Computed values

When C$_2$N$_3$Zr$_5$(110) surface in I4/mmm, no. 139 (4.6 Å film) is calculated with MACE-MPA-0 (machine-learned potential), the surface energy is 1.69 J/m2.
When a (11-20) film of LaAgPb (about 7 Å thick) is calculated with PBEsol, the lattice constant a is 7.751 Å, the lattice constant b is 8.424 Å, the mean distance to the nearest neighbour is 3.001 Å and the height between the outermost atoms is 5.328 Å.
When CaO$_6$SnTe in P312, no. 149 is calculated with PBEsol (remark: without LO-TO splitting), the highest zone-center phonon is 661 cm-1.
We ran PET-OMat-S (machine-learned potential) on Sc3VO6 in R3 and found that its volume is 11.6 Å³/atom.